formula, symmetry, system, theory, remark, result
HfZrO4, Pc, "C on O's site next to Ta on Hf's site, polar orthorhombic phase, Hf and Zr in alternate (001) planes, charge 0, spin 1/2, on the O site with 2 Hf and 1 Zr at a mean 2.11 Å, about C1 symmetry, nucleus: Zr with 6 O at 2.04 to 2.30 Å and 1 C at 2.26 Å, 2.26 Å from the atom with the most spin", DD-PBE0 on HSE06 geometries, "not checked against measurements; this charge is never the stable one; the sign means little, as η is near 1", quadrupolar coupling constant of ⁹¹Zr 15.5 MHz
monoclinic HfO2, P21/c, "Sn on Hf's site next to interstitial Li, charge -1, atom: O with 1 Li at 1.93 Å and 3 Hf at 2.14 to 2.25 Å, 1.9 Å from the defect", r²SCAN, -, net Bader charge on O in the ground state -1.37 e; change in O Bader charge relative to the perfect crystal -0.02 e
reaction Pt(MeCp)(CH3)3(g) + 26 H2O2(g) → Pt(s) + 9 CO2(g) + 34 H2O(g), -, -, rev-vdW-DF2, "this method missed its lab check, putting depositions too far uphill", electronic energy of reaction -81.39 eV; reaction free energy at 200 °C with each gas at 1 bar -91.96 eV; reaction free energy at 300 °C with each gas at 1 bar -94.06 eV; reaction free energy at 400 °C with each gas at 1 bar -96.10 eV
gaseous MnEt(CO)4, -, name: tetracarbonyl(ethyl)manganese, ωB97M-V//ωB97X-D3(BJ), not checked against measurements; far from the other functionals, adiabatic EA (anion rearranges during geometry optimization) 1.28 eV